Calculations on zinc-blende SiGe in F$\bar{4}$3m (at 4 GPa) with HSEsol yield a computed smallest direct gap of 2.915 eV. Calculations on Pb2ZrTiO6 in Pmm2 (+1% biaxial strain in the (001) plane, other dimensions held) with LDA+U yield an effective mass of electrons of 0.32 m0.